First-principles data

Task: estimate the DFT (PBEsol) result for a (101̄0) surface slab of Hf₂ZnC (thickness t ≈ 8 Å (ordered-cell indices), In substitution at the outermost Zn sites).
Answer: average nearest-neighbor distance 2.359 Å, vertical distance between the top and bottom atoms 7.170 Å and first-neighbor distance from a substitutional site to the film's host atoms 2.897 Å

Task: estimate the HSEsol+SOC result for IrGa2O6 (Pnnm).
Answer: calculated E_gap 0.0 eV